First-principles data

Within TPSS, MnFe2Pd4Co5 (space group Pmm2, #25) is found to have a density of electronic states g(E) within roughly 0.4 eV on either side of the Fermi level of 0.875 states/eV per atom, an electron spin polarization in an energy window around E_F of -49.58 % and a maximum spin magnetic moment on a single atom of 3.592 μB.

rhombohedral Bi was studied in DFT-r2SCAN (remark: doubtful), where its density of electronic states g(E) within roughly 0.4 eV on either side of the Fermi level equals 0.113 states/eV per atom.

Within AM05, CuFe2S4 (space group Fd-3m, #227) (external pressure of 1.5 GPa) is found to have a density of electronic states g(E) within roughly 0.4 eV on either side of the Fermi level of 0.938 states/eV per atom, an electron spin polarization in an energy window around E_F of -62.11 % and a maximum spin magnetic moment on a single atom of 1.253 μB.

Within DFT (LDA), Ti3NO3 (space group R-3m) is found to have a density of electronic states g(E) within roughly 0.4 eV on either side of the Fermi level of 0.525 states/eV per atom.